ordered Sn$_{0.25}$Ge$_{0.125}$Si$_{0.625}$ in Cm
functional: LAK
remark: doubtful: the gap is so narrow that the bands may be inverted
reciprocal of the direction-averaged inverse hole effective mass: 0.183 m₀

defect chalcopyrite mercury gallium selenide in I$\bar{4}$
functional: GLLB-SC
reciprocal of the direction-averaged inverse hole effective mass: 0.300 m₀

LaYAl2O6 in P4/mmm
functional: GGA-PBE
remark: doubtful
reciprocal of the direction-averaged inverse hole effective mass: 0.855 m₀

Zn$_{4}$Mg$_{3}$O$_{7}$ in Imm2, strained +2.25% in shear between [010] and [100]
functional: GGA-PBEsol
reciprocal of the direction-averaged inverse hole effective mass: 0.772 m₀
strain energy per atom: 0.365 meV/atom
shear stress: 0.432 GPa

lithium formate monohydrate (LiCH$_{3}$O$_{3}$), -1.5% isotropic strain within the (001) plane
functional: PBE+D3(BJ)
remark: doubtful
reciprocal of the direction-averaged inverse hole effective mass: 4.957 m₀

selenium tetrachloride in P2$_{1}$2$_{1}$2$_{1}$
functional: PBE+D3(BJ)
reciprocal of the direction-averaged inverse hole effective mass: 3.015 m₀

CsCdF2I in #47, +0.5% (001) biaxial strain
functional: GGA-PBEsol
reciprocal of the direction-averaged inverse hole effective mass: 0.718 m₀

InAl4BN6 in Cm, at 3 GPa
functional: GGA-PBE
remark: doubtful
reciprocal of the direction-averaged inverse hole effective mass: 0.969 m₀

AlFeBi2O6 in R-3, No. 148
functional: GGA-PBEsol
remark: doubtful
reciprocal of the direction-averaged inverse hole effective mass: 5.199 m₀

AlInSrO$_{4}$ in R3m
functional: GGA-PBE
reciprocal of the direction-averaged inverse hole effective mass: 6.455 m₀

ZnAl2O4 spinel in Fd-3m, +1.2% biaxial strain in the (001) plane
functional: DFT-LDA
remark: doubtful
reciprocal of the direction-averaged inverse hole effective mass: 0.904 m₀

monoclinic zirconia, -4.5% isotropic strain within the (001) plane
functional: GLLB-SC
reciprocal of the direction-averaged inverse hole effective mass: 1.148 m₀

ordered Hf$_{0.5}$Ti$_{0.5}$O$_{2}$ in P2$_{1}$, under uniaxial strain of -0.5% in the [100] direction
functional: GGA-PBE
remark: doubtful
reciprocal of the direction-averaged inverse hole effective mass: 3.545 m₀

α-quartz silica, +1.2% isotropic strain within the (0001) plane
functional: PW91
remark: doubtful
reciprocal of the direction-averaged inverse hole effective mass: 3.342 m₀

VNbTa$_{2}$O$_{10}$ in Pm, +2% isotropic strain within the (100) plane
functional: GLLB-SC
remark: doubtful
reciprocal of the direction-averaged inverse hole effective mass: 2.991 m₀

Sr$_{2}$BaP$_{2}$O$_{8}$ in R$\bar{3}$m, +1.5% isotropic strain within the (0001) plane
functional: GGA-PBE
reciprocal of the direction-averaged inverse hole effective mass: 2.148 m₀
strain energy per atom: 2.436 meV/atom
⟨σ$_{∥}$⟩ (tension positive): 2.110 GPa

Si3GeO8 in R-3, +3% biaxial strain in the (0001) plane, other dimensions held
functional: rev-vdW-DF2
reciprocal of the direction-averaged inverse hole effective mass: 1.207 m₀

Al$_{2}$Hg$_{3}$S$_{6}$ in R3
functional: GGA-PBEsol
reciprocal of the direction-averaged inverse hole effective mass: 0.597 m₀

10H-zinc sulfide in P6$_{3}$mc, under uniaxial strain of -1% in the [11$\bar{2}$0] direction
functional: GGA-PBEsol
reciprocal of the direction-averaged inverse hole effective mass: 0.430 m₀
experiment: unstrained ZnS (phase not stated): hole mass 0.57 m_e (average weighted mass)

BeCd$_{2}$S$_{2}$Se in P3m1
functional: mBJ
reciprocal of the direction-averaged inverse hole effective mass: 0.523 m₀

rock salt thallium bromide in Fm$\bar{3}$m, cell parameters taken from TlI
functional: PBE+SOC
reciprocal of the direction-averaged inverse hole effective mass: 0.638 m₀
experiment: unstrained TlBr (cubic, Pm-3m): hole mass 0.7 m_e (polaron)

Ge$_{2}$InTaO$_{6}$ in P4/mmm
functional: vdW-DF-cx
remark: doubtful
reciprocal of the direction-averaged inverse hole effective mass: 0.749 m₀

SnSSe, two-dimensional structure, under an in-plane biaxial strain of +3%
functional: PBEsol+SOC
reciprocal of the direction-averaged inverse hole effective mass: 0.369 m₀

NaLiClBr in R3m
functional: LDA (VWN)
remark: doubtful
reciprocal of the direction-averaged inverse hole effective mass: 0.986 m₀

cesium cadmium bromide in P6$_{3}$/mmc
functional: GGA-PBEsol
remark: doubtful
reciprocal of the direction-averaged inverse hole effective mass: 0.925 m₀

MgSbF$_{5}$ in P2$_{1}$/c
functional: r²SCAN
remark: doubtful
reciprocal of the direction-averaged inverse hole effective mass: 3.089 m₀

In2GaAlO6 in #8
functional: DFT-LDA
reciprocal of the direction-averaged inverse hole effective mass: 2.629 m₀

ordered Hf$_{0.25}$Zr$_{0.75}$O$_{2}$ in P$\bar{4}$m2
functional: r2SCAN+D3(BJ)
remark: doubtful
reciprocal of the direction-averaged inverse hole effective mass: 1.690 m₀

GeTi$_{2}$O$_{6}$ in C2
functional: r²SCAN
remark: doubtful
reciprocal of the direction-averaged inverse hole effective mass: 4.153 m₀

W$_{3}$MoS$_{6}$Se$_{2}$ in Cm, under uniaxial strain of +0.8% in the [001] direction
functional: rev-vdW-DF2
reciprocal of the direction-averaged inverse hole effective mass: 0.682 m₀

GeSi$_{11}$ in C2, strained +1.5% in shear between [100] and [010]
functional: GFN1-xTB (tight binding)
reciprocal of the direction-averaged inverse hole effective mass: 0.302 m₀
strain energy per atom: 0.877 meV/atom
shear stress: 0.843 GPa

Sc$_{2}$Se$_{2}$Te, two-dimensional structure, under an in-plane biaxial strain of +0.75%
functional: GLLB-SC
reciprocal of the direction-averaged inverse hole effective mass: 0.376 m₀